First-principles data

BSE on r2SCAN predicts that orthorhombic TeO2 (P2_12_12_1) has a X-ray linear dichroism (XLD) at the oxygen K edge of 2.04 Mb and a BSE core-exciton binding energy of the first O K-edge peak of -0.1 eV.
r2SCAN+rVV10 predicts that cubic TeSe2O6(111) (Pa-3) has an ionization potential (IP) of 5.4 eV.
r2SCAN, from the optical spectrum predicts that MgTi2WN4 (P63/mmc) has an intraband plasma frequency of 2.48 eV.
DFT-PBEsol gives Y2Si7O2 (R-3m) a V/N of 18 A^3/atom.
r2SCAN, from the Fermi surface predicts that orthorhombic Li2BaIr (Cmcm) has a ⟨ωp⟩ (r2SCAN) of 3.49 eV.
DFT-r2SCAN gives rhombohedral MgSnAsP (R3m) a bulk modulus K of 73 GPa.
DFT-r2SCAN predicts that monoclinic BaAg6Mg2Ge4O12 (C2/m) has a reflectance difference between polarizations at 633 nm of 46 points, an imaginary part of the interband dielectric function averaged over 800–2500 nm of 0.0, a mean absorption cross section per unit volume of a small sphere in water at wavelengths from 700 to 1350 nm of 35.8 μm² per μm³ and a mean absorption cross section per unit volume of a small sphere in water at wavelengths from 400 to 700 nm of 3.7 μm² per μm³.
DFT-r2SCAN predicts that trigonal Zn(OH)2·H2O (P31c) has a net magnetic moment μ of 0.0 μB per atom.
DFT-HSE06 gives monoclinic Al4Rh2O9 (C2/m) a computed band gap Eg of 3.6 eV.
Kwant, on bands from HSE06 with spin-orbit coupling predicts that monoclinic Mg4InGa3Sb4Se4 (Pm) (donors: 5, acceptors: 5, bias: 0.3) has a tunneling current density at 0.3 V reverse bias of 4.6 log₁₀ of A/cm², an area-specific tunnel resistance at V = 0 of -4.1 log₁₀ of Ω cm² and a forward-bias peak tunneling current of 2.3 log₁₀ of A/cm².
DFT-r2SCAN gives tetragonal Cs8CdIn10 (P4/nnc) a computed smallest direct band-gap energy Eg,dir of 0.25 eV.
HSE06+D3 predicts that monoclinic InSbS4 (P2/m) has a HSE06 Raman shift of the most intense line of 332 1/cm, a HSE06 differential Raman cross section per unit volume of the most intense peak above 50 cm⁻¹ of 10825.5 10⁻⁹ per cm and steradian, a total Raman scattering efficiency above 50 cm⁻¹ (HSE06, LO modes excluded) of 14659.7 10⁻⁹ per cm and steradian, a strongest-peak-to-total Raman area ratio A_peak/A_total (HSE06) of 74 % and a HSE06 maximum zone-center phonon frequency without the non-analytical term correction of 358 1/cm.
DFT-r2SCAN gives La3RhO7 (Cmcm) a formation energy per atom of -2.8 eV atom⁻¹.
r2SCAN+rVV10 gives RbVCl6 (C2/c) a net magnetic moment μ of 0.0 μB per atom.
r2SCAN, from the Fermi surface gives SiP4 (R-3m) a mean plasma energy ħω_p of 8.85 eV.
r2SCAN+rVV10 predicts that BaSn3S4 (Pm) has a net magnetic moment μ of 0.0 μB per atom.